| crystal | space group | method | remark | result |
|---|---|---|---|---|
| cubic CsCdCl3 | Pm-3m | BLYP | without LO-TO splitting | highest Γ-point phonon frequency 196 cm-1 |
| monoclinic NaLiLaYTe4 | P2/m, no. 10 | DFT-LDA | - | enthalpy of mixing ΔH_mix from the P2/m end members Li2LaYTe4 and Na2LaYTe4 -1.972 meV per atom |